{"compound": "Sc7P3 (0001) surface", "space_group": "P63mc, No. 186", "system": "top layer a half layer of Sc, then 3 P", "method": "r²SCAN", "work function [eV]": 2.91}
{"compound": "VFe4AlSi2", "space_group": "R-3m", "system": "(0001) surface, ending in Al over Fe", "method": "r²SCAN", "work function [eV]": 4.77}
{"compound": "SrMnRuAs2 (001) surface", "space_group": "I-4m2, No. 119", "system": "top layer a half layer of Sr, then As", "method": "r²SCAN", "work function [eV]": 1.60}
{"compound": "L21 Ru2NbAl (111) surface", "system": "top layer Al, then Ru", "method": "r²SCAN", "work function [eV]": 4.84}
{"compound": "inverse perovskite Ti3AlN (110) surface", "system": "top layer TiAlN, then 2 Ti", "method": "r²SCAN", "work function [eV]": 3.63}
{"compound": "Li2Tm3Ge3 (100) surface", "space_group": "Cmcm, No. 63", "system": "top layer Li2Tm3Ge3, then Li2Tm3Ge3", "method": "r²SCAN", "work function [eV]": 3.69}
{"compound": "Ba6O5F (001) surface", "space_group": "C2/m, No. 12", "system": "top layer a half layer of Ba, then 3 O", "method": "r²SCAN", "work function [eV]": 2.53}
{"compound": "MnN", "space_group": "F-43m", "system": "(100) surface, ending in Mn over N", "method": "r²SCAN", "work function [eV]": 3.29}
{"compound": "Sc5IrIn4 (001) surface", "space_group": "P4/mmm, No. 123", "system": "top layer In, then Sc, In, Sc, In and Sc", "method": "r²SCAN", "work function [eV]": 4.03}
{"compound": "Mg3Au2Sn (100) surface", "space_group": "P4/mmm, No. 123", "system": "top layer 3 Mg, then Au2Sn", "method": "r²SCAN", "work function [eV]": 3.20}
{"compound": "Sr2PtGe (10-1) surface", "space_group": "P21/m, No. 11", "system": "top layer Sr, then Sr and PtGe", "method": "r²SCAN", "work function [eV]": 1.84}
{"compound": "Co2NbSn", "space_group": "Fm-3m", "system": "(110) surface, ending in Co2NbSn over Co2NbSn", "method": "r²SCAN", "work function [eV]": 4.65}
{"compound": "Mg5Pd6Si (001) surface", "space_group": "Cmmm, No. 65", "system": "top layer 3 Pd, then Mg2Si", "method": "r²SCAN", "work function [eV]": 4.55}
{"compound": "π-Mg3FeAl9Si5 (10-11) surface", "system": "top layer Si, then Al", "method": "r²SCAN", "work function [eV]": 4.26}
{"compound": "La3Nb8O24 (20-1) surface", "space_group": "C2/m, No. 12", "system": "top layer O, then O and Nb2O2", "method": "r²SCAN", "work function [eV]": 3.39}
{"compound": "Heusler Ni2ZrGa (100) surface", "system": "top layer a half layer of Ni, then ZrGa", "method": "r²SCAN", "work function [eV]": 4.20}
{"compound": "Y8SiSe4S3 (10-11) surface", "space_group": "R-3m, No. 166", "system": "top layer a half layer of Y, then Se2S2", "method": "r²SCAN", "work function [eV]": 2.22}
{"compound": "cubic Laves phase YAl2 (100) surface", "system": "top layer a half layer of Al, then Y", "method": "r²SCAN", "work function [eV]": 3.59}
{"compound": "EuCo2Al9 (10-10) surface", "space_group": "P6/mmm, No. 191", "system": "top layer a half layer of EuAl, then 2 Al", "method": "r²SCAN", "work function [eV]": 3.76}
{"compound": "LaMn4Al8 (100) surface", "space_group": "I4/mmm, No. 139", "system": "top layer Al, then Al and 4 Mn", "method": "r²SCAN", "work function [eV]": 4.43}
{"compound": "Sc2RuAg3 (001) surface", "space_group": "P4/mmm, No. 123", "system": "top layer Ag, then Sc", "method": "r²SCAN", "work function [eV]": 4.14}
{"compound": "La2Ir3PtAl4", "space_group": "P-4m2", "system": "(001) surface, ending in Al over IrPt", "method": "r²SCAN", "work function [eV]": 4.14}
{"compound": "eta-Nb3Fe3N (111) surface", "system": "top layer 3 Fe, then 3 Nb", "method": "r²SCAN", "work function [eV]": 4.19}
{"compound": "Fe6Ge2Si (0001) surface", "space_group": "P-62m, No. 189", "system": "top layer Fe3Si, then Fe3Ge2", "method": "r²SCAN", "work function [eV]": 3.85}